Calculated properties

LAK on r2SCAN geometries run on amorphous In-Ga-Zn-O (In:Ga:Zn = 3:2:1), O atom (bonded to 2 In and 2 Ga; 3.06 Å from the defect) at interstitial H (charge +1; as a hydroxyl; nearest metals Ga at 2.4 Å, In at 2.6 Å, Ga at 2.7 Å, Ga at 3.1 Å and Ga at 3.2 Å) (remark: such values missed their lab check; a learned potential made the glass; includes a lasting rearrangement of the glass) finished: quadrupole coupling C_Q of ¹⁷O = 2.32 MHz
HSE06 on r2SCAN geometries run on amorphous In2O3, O atom (bonded to 4 In at 2.16 to 2.38 Å), defect-free, quenched sample 6 (remark: such values missed their lab check; a learned potential made the glass) finished: quadrupole coupling C_Q of ¹⁷O = 2.91 MHz
HSE06 on r2SCAN geometries run on amorphous In-Ga oxide (In:Ga = 2:1), O atom (bonded to 2 In and 1 Ga at 1.84 to 2.32 Å), defect-free, quenched sample 5 (remark: such values missed their lab check; a learned potential made the glass) finished: quadrupole coupling C_Q of ¹⁷O = 3.92 MHz
r²SCAN run on amorphous Ga-Zn oxide (Ga:Zn = 1:2), O atom (bonded to 4 Zn; 3.79 Å from the defect) at an O vacancy (charge 0; the missing O was bonded to 1 Ga and 2 Zn; nearest metals Zn at 1.3 Å, Ga at 1.6 Å, Zn at 2.2 Å, Zn at 3.4 Å and Ga at 3.4 Å) (remark: such values missed their lab check; a learned potential made the glass) finished: quadrupole coupling C_Q of ¹⁷O = 2.39 MHz, field-gradient asymmetry η = 0.81
r²SCAN run on amorphous Ga-Zn oxide (Ga:Zn = 1:5), O atom (bonded to 4 Zn; to 3 Zn without the defect; 2.68 Å from the defect) at interstitial H (charge -1; as H on metal; nearest metals Zn at 1.7 Å, Zn at 1.7 Å, Zn at 2.2 Å, Zn at 2.8 Å and Zn at 3.4 Å) (remark: such values missed their lab check; a learned potential made the glass; usually not the lowest form at this charge) finished: quadrupole coupling C_Q of ¹⁷O = 2.43 MHz, field-gradient asymmetry η = 0.74
r²SCAN run on amorphous In-Ga oxide (In:Ga = 1:2), O atom (bonded to 1 In and 2 Ga; to 2 In and 1 Ga without the defect; 1.58 Å from the defect) at an O vacancy (charge +2; the missing O was bonded to 1 In and 3 Ga; nearest metals Ga at 1.8 Å, Ga at 2.3 Å, In at 2.8 Å, Ga at 3.2 Å and Ga at 3.5 Å) (remark: such values missed their lab check; a learned potential made the glass) finished: quadrupole coupling C_Q of ¹⁷O = 6.46 MHz, field-gradient asymmetry η = 0.61
LAK on r2SCAN geometries run on amorphous In-Ga-Zn-O (In:Ga:Zn = 5:1:6), O atom (bonded to 4 In; to 3 In without the defect; 3.47 Å from the defect) at an O vacancy with one H 3.7 Å away (charge -1; as H on metal; the missing O was bonded to 2 In and 2 Zn; the metals nearest to the vacant site are Zn at 1.8 Å, In at 2.0 Å, Zn at 2.3 Å, In at 2.7 Å and In at 3.4 Å) (remark: such values missed their lab check; a learned potential made the glass; it may ionize in a larger cell; metals trap two of the electrons, and in HSE06 such forms are almost never as stable as charge +1) finished: quadrupole coupling C_Q of ¹⁷O = 2.58 MHz
LAK on r2SCAN geometries run on amorphous In-Ga-Zn-O (In:Ga:Zn = 1:4:1), O atom (bonded to 2 Ga and 1 Zn; 4.00 Å from the defect) at an O vacancy (charge 0; the missing O was bonded to 2 Ga and 1 Zn; nearest metals Ga at 1.5 Å, Ga at 1.6 Å, Zn at 2.2 Å, Zn at 3.6 Å and Zn at 3.6 Å) (remark: such values missed their lab check; a learned potential made the glass) finished: quadrupole coupling C_Q of ¹⁷O = 5.32 MHz